Computed values

Calculations on the second intermediate in the aqueous oxidation of the Si-Ge bond of Si(OH)2-Ge on an edge of a ten-atom cage cut from silicon and capped with H, as on a (100) face, with Si elsewhere (a cluster model of SiGe) by H2O2 (3 further explicit waters, etchant at 1 mol/L, multistep oxidation; at this point: adduct) with ωB97M-V/SMD//B3LYP-D4 yield a WBI(Si–Ge_leaving) of 0.87, an intrinsic atomic orbital partial charge on the central silicon atom of 1.13 e and a leaving-germanium IAO charge of -0.14 e.
With harmonic transition-state theory on optB88-vdW//rev-vdW-DF2, we obtain for the reaction Mo((CH3)3CN)2Cl2* → Mo(CH3C(CH2)(CH3)N)((CH3)3CN)Cl2* + H* on Mo(110) precovered with 9.1 CO per nm² (periodic surface cell of 1.75 square nanometres) (remark: the same calculation in rev-vdW-DF2 missed its lab check on clean surfaces' barriers; the surface itself rearranges; the layer rearranges into a higher form than its reference, and a lower one may exist; it may split as it lands; a ligand has nearly left the adsorbed molecule; may be too fast, as any rise to the separated fragments isn't counted) a log10 k_fwd (s⁻¹) at 200 °C of 4.3, a log10 k_fwd (s⁻¹) at 300 °C of 5.9 and a log10 k_fwd (s⁻¹) at 400 °C of 7.0.
Calculations on atomic H adsorbed on Al/Ni-terminated NiAl(110) precovered with 4.3 N(CH3)2 per nm² (periodic surface cell of 0.94 square nanometres) with optB88-vdW//rev-vdW-DF2 (remark: the same calculation in rev-vdW-DF2 missed its lab check on clean surfaces) yield a formation energy relative to H2(g) of -0.36 eV and an E_ads − E_ads(clean surface), positive if weaker of -0.11 eV.
With HSE06 ΔSCF on r2SCAN+rVV10 geometries, we obtain for a C atom (in CH3; bonded to 3 H, and to Si of the surface) of reacted GaMe3 (split into C2H6BrGa (with Br from the slab, with no bond to the surface) and CH3 (on Si)) on dimerized Si(100) (2×1) with a monolayer of Br, one on each dimer atom (coverage 0.85 × 10¹⁴ cm⁻²) (remark: its lab check passed, but had no case like this; other products may be lower) a C 1s BE (vs. E_vac of the adsorbate-free surface, one-point calibration to experiment) of 289.02 eV.
Calculations on an iridium substitutional on gallium in GaAs (gallium arsenide) (charge 0, spin 1, about Cs symmetry, nucleus: Ir with 4 As at 2.38 to 2.41 Å, part of the defect and with the most spin) with HSE06 (remark: transition-metal guests' couplings missed their lab check; the ground state is unsure; much of the isotropic part may be the PAW potential's error; the PAW potential made test molecules' isotropic parts too large; the orbital term is left out, and may be large; the isotropic part lacks core polarization; in a test radical the isotropic part was over 25% off the all-electron value) yield a smallest-magnitude principal value of the ¹⁹³Ir hyperfine tensor of -22.0 MHz, a principal ¹⁹³Ir hyperfine coupling constant (second largest in magnitude) of -28.7 MHz and a ¹⁹³Ir A-tensor principal component of greatest magnitude of -58.2 MHz.
Calculations on the reaction Hf(NH)Cl* → HfCl* + NH* on Hf/N-terminated HfN(100) with rev-vdW-DF2 (remark: this method missed its lab check) yield an E_a from the adsorbed reactant of 2.59 eV.
With r2SCAN, we obtain for the 12 O atoms (those within 4 Å of the defect) at an O vacancy (charge +2; the missing O was bonded to 1 In and 2 Ga; nearest metals Ga at 2.6 Å, In at 2.7 Å, In at 2.9 Å, Ga at 2.9 Å and Ga at 3.5 Å) in amorphous In-Ga oxide (In:Ga = 2:1) (remark: not checked against measurements; a learned potential made the glass; includes a lasting rearrangement of the glass; without the cell's charged background, about 0.2 eV higher per unit of positive charge) an initial-state contribution to the mean oxygen 1s binding-energy shift from the same atoms in the absence of the defect of -0.15 eV.
Calculations on ScAl (Pm-3m) with RPBE on rescaled r2SCAN geometries (remark: not checked against measurements) yield a ballistic conductance per cross-sectional area of the bulk crystal for [100] transport at 300 K of 0.379 ×10¹⁵ S/m².
With HSE06 on r2SCAN geometries, we obtain for an O atom (bonded to 3 In; 2.17 Å from the defect) at interstitial H (charge +1; as a hydroxyl; nearest metals Zn at 2.4 Å, In at 2.7 Å, In at 2.8 Å, In at 3.0 Å and In at 3.5 Å) in amorphous oxide of In and Zn in the atomic ratio 5:1 (remark: such values missed their lab check; a learned potential made the glass) a C_Q (e²qQ/h) of ¹⁷O of 5.23 MHz.
With rev-vdW-DF2, we obtain for F* on Si-terminated tetragonal WSi2(112) with additional Si preadsorbed at a coverage of 16.9 nm⁻² (periodic surface cell of 1.24 square nanometres) (remark: the surface itself rearranges; the layer rearranges into a lower form than its reference; the layer has a lower arrangement that the search missed) a Bader charge on the adsorbate (net) of -0.86 e, a work function shift upon adsorption of 0.08 eV and a highest unscaled harmonic adsorbate frequency ω_max of 620 cm-1.
Calculations on an O atom (in ClOP; bonded to P; accepting 2 H bonds from O) of the adsorbed product of the step O-H* + O-POCl2* → (O)2POCl* + HCl (earlier: POCl3 binds at O-H and loses Cl as HCl) on amorphous SiO2 bearing 4.1 OH groups per square nanometer (coverage 0.69 × 10¹⁴ cm⁻²) with r2SCAN ΔSCF on r2SCAN+rVV10 geometries (remark: its lab check passed, but had no case like this; one small patch, and a learned potential made the glass; the surface is metastable, as it has a lower form; the product may have lower forms) yield an O 1s BE (vs. E_vac of the adsorbate-free surface, one-point calibration to experiment) of 537.71 eV, a binding energy offset of the oxygen 1s photoemission peak from the substrate's own peak of -0.49 eV, an initial-state term of ΔE_B(O 1s) relative to the substrate line of -0.49 eV and a final-state component of the O 1s CLS (referenced to the substrate line) of 0.00 eV.
Calculations on the aqueous cleavage of the Si-Ge bond of SiH2(OH)-Ge(SiH3)3 (a cluster model of SiGe) by HF2⁻ (3 further explicit waters, etchant at 1 mol/L, associative path) with ωB97M-V/SMD//B3LYP-D4 (remark: this method missed its lab check; the change with temperature is unreliable; rough, as its top isn't a saddle; ωB97M-V's barriers for Ge and SiGe are far above those from measured etch rates) yield a ΔG‡ at 80 °C (maximum rise in G from the reactants or any prior minimum) of 45.7 kJ/mol and a log10 of the Eyring rate constant per bond (s⁻¹) at 80 °C and 1 M etchant of 6.1.
With HSE06 on r2SCAN geometries, we obtain for a Ga atom (with a share of the trapped electrons; neighbours O at 1.84, 1.86 and 1.92 Å; nearest metal Ga at 2.42 Å; 2.21 Å from the defect) at an O vacancy (charge 0; the missing O was bonded to 3 Ga; nearest metals Ga at 1.7 Å, Ga at 2.2 Å, Ga at 2.2 Å, Ga at 3.4 Å and Ga at 3.5 Å) in amorphous oxide of In and Ga in the atomic ratio 1:5 (remark: such values missed their lab check; a learned potential made the glass; includes a lasting rearrangement of the glass) a quadrupole interaction constant C_Q of the ⁷¹Ga nucleus of -27.8 MHz and an EFG asymmetry parameter η of 0.42.
Calculations on a carbon substitutional on phosphorus paired with a carbon substitutional on phosphorus in InP (indium phosphide) (charge +1, spin 1/2, about Cs symmetry, nucleus: P with 4 In at 2.54 to 2.61 Å, 4.88 Å from the atom with the most spin, mean of 2 alike) with HSE06 (remark: this charge is never the stable one; the isotropic part lacks core polarization) yield a weakest principal phosphorus-31 hyperfine coupling of 74.5 MHz, an intermediate-magnitude principal value of the ³¹P hyperfine tensor of 75.7 MHz and a ³¹P principal hyperfine coupling constant (largest in magnitude) of 102 MHz.
Calculations on the reaction Ni(CH2CHCH2)(Cp)* → Ni(cyclo[CCHCHCHCH])(CH2CHCH2)* + H* on Ni/Si-terminated NiSi(111) precovered with 3.5 CH3 per nm² (periodic surface cell of 1.16 square nanometres) with r2SCAN+rVV10//rev-vdW-DF2 (remark: the same calculation in rev-vdW-DF2 missed its lab check on clean surfaces' barriers; the barrier may be far too high, as the path may not begin at the reactant's lowest pose; the layer rearranges into a higher form than its reference, and a lower one may exist) yield an E_TS relative to the gas-phase reactant of -0.05 eV.
With HSE06 ΔSCF on r2SCAN geometries, we obtain for a niobium substitutional on hafnium paired with a nitrogen substitutional on oxygen in monoclinic hafnium oxide (charge 0, on the O site with 4 Hf at 2.14 to 2.25 Å, atom: Nb with 1 N at 1.94 Å and 6 O at 1.98 to 2.24 Å, part of the defect) (remark: such values missed their lab check, which had only other elements) a Nb 3d core-level binding energy shift relative to substitutional Nb on the Hf site in charge state +1 of -1.06 eV.